{"formula": "C18H10FeN4", "sg": "#2", "xc": "r2SCAN+rVV10 shifted to the HSE06 gap", "589 nm refractive index for polarization 28° off the c-axis": 2.10, "real part of the refractive index at 589 nm with the electric field 35° off the a axis": 1.99, "589 nm refractive index along an indicatrix axis inclined at 17° to b": 2.92}
{"formula": "K2Ni3PdF12", "sg": "R-3m", "xc": "r2SCAN+U shifted to the HSE06 gap", "n(E ⊥ c) at 589 nm": 1.82, "refractive index along the c axis at 589 nm": 1.97}